DFT results

tetragonal GeO2, Ni substituting for Ge, charge -1, spin 1/2, about D2h symmetry, nucleus: Ni with 6 O at 1.88 to 2.00 Å, part of the defect and with the most spin by r²SCAN on HSE06 geometries (remark: transition-metal guests' couplings missed their lab check; the orbital term is left out, and may be large) → ⁶¹Ni anisotropic hyperfine coupling (A∥ − A_iso)/2 -70.2 MHz